chalcopyrite ZnSnP2 (space group I-42d) / revPBE+D3 / calculated electronic band gap 1.03 eV; vs expt.: band gap 1.45 eV (chalcopyrite, 300 K, direct, undoped)